DFT results

## La2ScAlO6 [R-3]
DFT-PBEsol results
remark: doubtful
reciprocal of the direction-averaged inverse hole effective mass: 1.012 m0